Calculated properties

Task: estimate the HSE06 result for the (110) surface of SrInTaO5 [C2/c] (ending in O over SrIn, O and O, from the bulk band edges).
Answer: EA 2.38 eV

Task: estimate the HSE06 result for the (011) surface of NaCa2IO6 [P21/c] (ending in half a plane of Na over O, from the bulk band edges).
Answer: EA 1.22 eV

Q: What does HSE06 give for a C₄H₆HgN₈(001) slab [I4₁/a] (terminated by a half-occupied layer of Hg over N, 2 N (out of N₂H), CN, H (out of N₂H), H, H, C, a half-occupied layer of Hg and N, from the bulk band edges)?
A: The EA is 2.76 eV.

Q: What does HSE06 give for a ZrCa₆Se₈(210) slab [Fm3̄m] (terminated by Se over 2 Ca (out of Ca₂ZrSe₂), Se, Ca₂Se₂ (out of Ca₄Se₂) and Se, from the bulk band edges)?
A: The EA is 2.86 eV.

Task: estimate the r²SCAN+rVV10 result for an ordered Hg₀.₅Zn₀.₅Te(010) slab [Pmc2₁] (terminated by HgTe over Zn, from the bulk band edges).
Answer: EA 4.55 eV

Task: estimate the r²SCAN+rVV10 result for a CsSeCN(010) slab [Pnma] (terminated by CsSeCN over CsSeCN, from the bulk band edges).
Answer: EA 1.08 eV

Task: estimate the r²SCAN+rVV10 result for a C₄H₈Li₂O₈(010) slab [P1̄] (terminated by a half-occupied layer of H over a half-occupied layer of Li, O, a half-occupied layer of H and O, from the bulk band edges).
Answer: EA 0.62 eV

Task: estimate the HSE06 result for a CdAg₂SiSe₂S₂(001) slab [C2] (terminated by a half-occupied layer of Cd over Se, from the bulk band edges).
Answer: EA 4.27 eV